Computed values

| Crystal | Symmetry | Method | Remark | Static permittivity |
|---|---|---|---|---|
| Li2SrSnTe2Se2 | Fmm2 | DFT-PBEsol | doubtful | 13.7 |
| PoGa2S4 | I4/m | DFT-PBEsol | - | 13.7 |